At the r2SCAN+rVV10 level, NbScSe4 (space group P4122, tetragonal) shows a mass density of 5.14 g/cm3, an energy above the convex hull of competing phases of 73 meV per atom and an E_coh of 4.90 eV atom⁻¹.
At the r2SCAN+U level, MoGdO3 (space group Pnma, orthorhombic) (remark: the magnetic order is undecided) shows a net magnetic moment μ of 0.00 μ_B/atom.
According to r2SCAN+U+rVV10, GeW2O7 (space group P21, monoclinic) has an average volume per atom of 11.0 Å^3/atom.
According to r2SCAN+rVV10, MoBi2O5 (space group Pca21, orthorhombic) has a largest atomic magnetic moment of 0.25 μB, a magnetic polarization J of 0.00 T, a magnitude of the spin polarisation of the Fermi-level density of states of 0.00 % and a lowest energy among non-FM spin configurations, referenced to FM of -26 meV per magnetic atom.
According to DFT (r2SCAN), InGa2AlO6 (space group C2/c) has a ΔH_f of -2.31 eV atom⁻¹.
According to DFT (r2SCAN), GeS3 (space group P212121) has a calculated minimum direct band gap of 2.00 eV.
At the r2SCAN+rVV10 level, Cs2TlIn2 (space group I4/mmm) shows a net magnetic moment μ of 0.00 μ_B/atom.
According to DFT (r2SCAN), Al2AuPd8 (space group C2/m, monoclinic) has a net magnetic moment μ of 0.00 μ_B/atom.
According to r2SCAN+U, ScFe2F9 (space group P-3m1, trigonal) has a calculated E_g of 4.38 eV.
At the r2SCAN+rVV10 level, Sr4PbTe5 (space group I4/m) shows an elastic shear modulus of 23 GPa and a modulus of elasticity in tension of 57 GPa.
According to DFT (r2SCAN), FeNb2 (space group I41/amd, tetragonal) has a ΔH_f of 0.16 eV atom⁻¹.
At the r2SCAN+rVV10 level, CuAsF5 (space group P21/m, monoclinic) shows a net magnetic moment μ of 0.00 μ_B/atom.
According to r2SCANh, V8Fe13Mg3O32 (space group C2/m, monoclinic) (remark: the magnetic order is undecided) has a largest atomic magnetic moment of 3.72 μB and a magnetic polarization J of 0.00 T.
According to PBEsol+DMFT at 600 K with a fixed double counting, paramagnetic, MnLa3N5 (space group I4/mcm, tetragonal) (double counting: fixed, bands: pbesol, kelvin: 600) has a charge gap of the paramagnetic DMFT solution of 0.0 eV, a mass renormalisation factor within DMFT of 1.47, a Sommerfeld coefficient γ per formula unit from DMFT of 23.7 mJ/(mol K²), a maximum persistent local moment μ_loc (one Cartesian component, paramagnetic DMFT) of 0.67 μB and a max. local √⟨m_z²⟩ (DMFT) of 1.89 μB.
According to r2SCAN+rVV10, AuCu4PO4 (space group P-1, triclinic) has a mass density of 7.22 g/cm3, an energy above the convex hull of competing phases of 100 meV per atom, an E_coh of 4.55 eV atom⁻¹ and a DOS at the Fermi level of 0.10 per eV per atom.
According to r2SCAN+rVV10, Pd2Bi2O2Te (space group I4mm, tetragonal) has a ΔH_f of -0.66 eV atom⁻¹.